Calculated properties

reaction Ni(CH2CHCH2)* + H* → Ni* + CH3CHCH2* on Ni-terminated δ-Ni2Si(100) (axes b < a < c)
functional: rev-vdW-DF2
remark: the saddle is only one stage's, and another may be higher; DFT didn't follow the whole path
Ni-C separation at the saddle point for the dissociating bond: 2.01 angstrom
carbon-hydrogen distance in the activated complex (bond being formed): 1.52 angstrom
ν‡ (magnitude of the imaginary frequency, fixed slab): 703 cm-1
net Bader charge of the adsorbate at the transition state: -0.29 e
E_ZPE(TS) − E_ZPE(IS): -0.02 eV

gaseous OsO2F2, name: difluorodioxoosmium
functional: binary-encounter-Bethe (BEB) theory on Hartree-Fock orbitals with an ωB97M-V threshold
remark: not checked against measurements; Hartree-Fock's electronic state may differ from DFT's
total electron impact ionisation cross-section at 12 eV: 0.0568 Å²
total electron impact ionisation cross-section at 15 eV: 0.246 Å²
total electron impact ionisation cross-section at 20 eV: 1.05 Å²
total electron impact ionisation cross-section at 30 eV: 3.55 Å²
total electron impact ionisation cross-section at 50 eV: 6.27 Å²
total electron impact ionisation cross-section at 70 eV: 7.41 Å²